Compound & Symmetry & System & Theory & Remark & Result \\
\hline
Y4HfC3N2 & Cm, no. 8 & - & DFT-r2SCAN & - & density 6.689 g/cm³; mean distance to the nearest neighbour 2.349 Å; lattice constant a 10.98 Å; lattice constant b 4.922 Å; lattice constant c 7.741 Å; β of the conventional cell 134.8 ° \\
Ba2AuSe & Cmcm & (100) surface, 11.3 Å film & DFT-r2SCAN & doubtful & density of states within about 0.2 eV of the Fermi level 0.558 states/eV per atom \\